First-principles data

| formula | space group | method | n(Si 3p) per atom summed over filled states | mean energy of the filled silicon 3p states measured from the Fermi level [eV] |
|---|---|---|---|---|
| LaMn4Si2 | Cmmm | r2SCAN | 3.3 | -3.07 |